DFT results

Q: What does DFT-r2SCAN give for Ag5Al4 (I4/mmm, No. 139)?
A: The plasma frequency ωp is 5.83 eV, the rms Fermi velocity ⟨v_F²⟩^(1/2) is 7.79 ×10⁵ m/s, the electrical resistivity times electron MFP is 13.1 ×10⁻¹⁶ Ω m², the minimum plasma energy ħω_p is 4.95 eV, the maximum plasma frequency is 7.28 eV and the ρλ product along the best axis is 9.37 ×10⁻¹⁶ Ω m².

Q: What does DFT-r2SCAN give for Ni3Si2Sr2 (Pmma, No. 51)?
A: The plasma frequency ωp is 2.73 eV, the rms Fermi velocity ⟨v_F²⟩^(1/2) is 2.90 ×10⁵ m/s, the electrical resistivity times electron MFP is 21.4 ×10⁻¹⁶ Ω m², the minimum plasma energy ħω_p is 1.04 eV, the maximum plasma frequency is 3.81 eV and the ρλ product along the best axis is 11.5 ×10⁻¹⁶ Ω m².